DFT results

Ru₅Si₃ (P6₃/mcm) was studied in r2SCAN, where its mean Bader basin volume (Ru) equals 15.4 Å³ and its mean Bader basin volume (Si) equals 9.5 Å³.
Within r²SCAN+rVV10, C₇H₇N₃O₆ (P1̄) is found to have a mean Bader basin volume (C) of 8.0 Å³, a mean Bader basin volume (H) of 3.2 Å³, a mean Bader basin volume (O) of 16.1 Å³ and a mean Bader basin volume (N) of 11.9 Å³.
Within r2SCAN, SrLaGa₂ (P2₁/m) is found to have a mean Bader basin volume (Sr) of 23.1 Å³, a mean Bader basin volume (La) of 27.5 Å³ and a mean Bader basin volume (Ga) of 34.0 Å³.
Within r²SCAN+rVV10, Hg₄SiSe₆ (Cc) is found to have a mean Bader basin volume (Hg) of 25.0 Å³, a mean Bader basin volume (Si) of 7.8 Å³ and a mean Bader basin volume (Se) of 30.2 Å³.
rutile MgF₂ was studied in r2SCAN, where its mean Bader basin volume (Mg) equals 4.5 Å³ and its mean Bader basin volume (F) equals 14.0 Å³.
Cu₂GaCl₆ (C2/m) was studied in r²SCAN+U+rVV10, where its mean Bader basin volume (Cu) equals 13.2 Å³, its mean Bader basin volume (Ga) equals 10.7 Å³ and its mean Bader basin volume (Cl) equals 29.7 Å³.
Y2Rh4In3 (Cmce) was studied in r2SCAN, where its mean Bader basin volume (Y) equals 15.8 Å³, its mean Bader basin volume (Rh) equals 21.6 Å³ and its mean Bader basin volume (In) equals 19.1 Å³.
CuCoOS (P2₁/m) was studied in r2SCAN, where its mean Bader basin volume (Cu) equals 10.2 Å³, its mean Bader basin volume (Co) equals 13.0 Å³, its mean Bader basin volume (O) equals 12.1 Å³ and its mean Bader basin volume (S) equals 22.9 Å³.
Li₄ZnSe₃ (Cc) was studied in r2SCAN, where its mean Bader basin volume (Li) equals 3.8 Å³, its mean Bader basin volume (Zn) equals 15.6 Å³ and its mean Bader basin volume (Se) equals 42.7 Å³.
ScCoRuSn (F4̄3m) was studied in r2SCAN, where its mean Bader basin volume (Sc) equals 9.8 Å³, its mean Bader basin volume (Co) equals 14.7 Å³, its mean Bader basin volume (Ru) equals 19.9 Å³ and its mean Bader basin volume (Sn) equals 17.8 Å³.
Within r2SCAN, Li8PbO6 (R-3) is found to have a mean Bader basin volume (Li) of 2.9 Å³, a mean Bader basin volume (Pb) of 13.7 Å³ and a mean Bader basin volume (O) of 16.7 Å³.
Within r2SCAN, CaAg₂Sn₂ (I4/mmm) is found to have a mean Bader basin volume (Ca) of 16.2 Å³, a mean Bader basin volume (Ag) of 23.3 Å³ and a mean Bader basin volume (Sn) of 29.8 Å³.
Within r2SCAN, NpCuPO (P4/nmm) is found to have a mean Bader basin volume (Np) of 17.2 Å³, a mean Bader basin volume (Cu) of 11.8 Å³, a mean Bader basin volume (P) of 19.6 Å³ and a mean Bader basin volume (O) of 10.7 Å³.
Cs₂PaBr₅Cl (I4mm) was studied in r²SCAN+rVV10, where its mean Bader basin volume (Cs) equals 39.2 Å³, its mean Bader basin volume (Pa) equals 20.1 Å³, its mean Bader basin volume (Br) equals 39.3 Å³ and its mean Bader basin volume (Cl) equals 34.9 Å³.
NaLi₅F₆ (C2/m) was studied in r2SCAN, where its mean Bader basin volume (Na) equals 6.7 Å³, its mean Bader basin volume (Li) equals 2.9 Å³ and its mean Bader basin volume (F) equals 13.9 Å³.
SnTaV₂O₈ (Cmmm) was studied in r²SCAN+U, where its mean Bader basin volume (Sn) equals 9.9 Å³, its mean Bader basin volume (Ta) equals 8.9 Å³, its mean Bader basin volume (V) equals 7.5 Å³ and its mean Bader basin volume (O) equals 12.3 Å³.
Within r2SCAN, ScNb₃S₆ (P6₃22) is found to have a mean Bader basin volume (Sc) of 10.3 Å³, a mean Bader basin volume (Nb) of 13.4 Å³ and a mean Bader basin volume (S) of 23.2 Å³.
La₂Ni₂Al (Cmmm) was studied in r2SCAN, where its mean Bader basin volume (La) equals 22.8 Å³, its mean Bader basin volume (Ni) equals 19.0 Å³ and its mean Bader basin volume (Al) equals 25.3 Å³.
Within r2SCAN, LuNpPO (Pmc2₁) is found to have a mean Bader basin volume (Lu) of 16.7 Å³, a mean Bader basin volume (Np) of 25.3 Å³, a mean Bader basin volume (P) of 33.8 Å³ and a mean Bader basin volume (O) of 14.6 Å³.
Fe₄ZnGa₁₁ (P2/m) was studied in r2SCAN, where its mean Bader basin volume (Fe) equals 13.1 Å³, its mean Bader basin volume (Zn) equals 15.1 Å³ and its mean Bader basin volume (Ga) equals 16.6 Å³.
BaSi₂TeO₈ (C2/m) was studied in r2SCAN, where its mean Bader basin volume (Ba) equals 25.7 Å³, its mean Bader basin volume (Si) equals 2.9 Å³, its mean Bader basin volume (Te) equals 7.9 Å³ and its mean Bader basin volume (O) equals 16.0 Å³.
SrLaPt2As2 (P-3m1) was studied in r2SCAN, where its mean Bader basin volume (Sr) equals 18.6 Å³, its mean Bader basin volume (La) equals 20.9 Å³, its mean Bader basin volume (Pt) equals 26.2 Å³ and its mean Bader basin volume (As) equals 23.5 Å³.
Cs₂MnBr₄Cl₂ (I4/mmm) was studied in r²SCAN+U+rVV10, where its mean Bader basin volume (Cs) equals 35.4 Å³, its mean Bader basin volume (Mn) equals 9.3 Å³, its mean Bader basin volume (Br) equals 35.1 Å³ and its mean Bader basin volume (Cl) equals 30.6 Å³.
CrMnFe2 (Immm) was studied in r2SCAN, where its mean Bader basin volume (Cr) equals 11.9 Å³, its mean Bader basin volume (Mn) equals 12.3 Å³ and its mean Bader basin volume (Fe) equals 12.7 Å³.
Within r²SCAN+rVV10, La6CSe3S2 (C2/m) is found to have a mean Bader basin volume (La) of 22.7 Å³, a mean Bader basin volume (C) of 22.2 Å³, a mean Bader basin volume (Se) of 32.7 Å³ and a mean Bader basin volume (S) of 27.8 Å³.
Within r²SCAN+rVV10, Pb₆MoO₆(BO₃)₂ (Cmcm) is found to have a mean Bader basin volume (Pb) of 23.7 Å³, a mean Bader basin volume (Mo) of 11.2 Å³, a mean Bader basin volume (B) of 1.5 Å³ and a mean Bader basin volume (O) of 15.1 Å³.
Within r2SCAN, V₂W₃Mo₂ (C2/m) is found to have a mean Bader basin volume (V) of 10.6 Å³, a mean Bader basin volume (W) of 17.5 Å³ and a mean Bader basin volume (Mo) of 15.8 Å³.
Within r2SCAN, Sr2PdPt3Zn4 (P-4m2) is found to have a mean Bader basin volume (Sr) of 18.0 Å³, a mean Bader basin volume (Pd) of 20.8 Å³, a mean Bader basin volume (Pt) of 26.7 Å³ and a mean Bader basin volume (Zn) of 14.4 Å³.
V₅Cr₅Ge₆ (Cm) was studied in r2SCAN, where its mean Bader basin volume (V) equals 11.3 Å³, its mean Bader basin volume (Cr) equals 12.0 Å³ and its mean Bader basin volume (Ge) equals 18.4 Å³.
Within r2SCAN, WCoRh₂ (Amm2) is found to have a mean Bader basin volume (W) of 13.4 Å³, a mean Bader basin volume (Co) of 11.0 Å³ and a mean Bader basin volume (Rh) of 14.6 Å³.
Within r2SCAN, Zr₄Nb₂C₃S₃ (C2/c) is found to have a mean Bader basin volume (Zr) of 12.4 Å³, a mean Bader basin volume (Nb) of 13.0 Å³, a mean Bader basin volume (C) of 13.7 Å³ and a mean Bader basin volume (S) of 20.6 Å³.
GeSiON2 (Cm) was studied in r2SCAN, where its mean Bader basin volume (Ge) equals 8.1 Å³, its mean Bader basin volume (Si) equals 3.1 Å³, its mean Bader basin volume (O) equals 18.0 Å³ and its mean Bader basin volume (N) equals 16.9 Å³.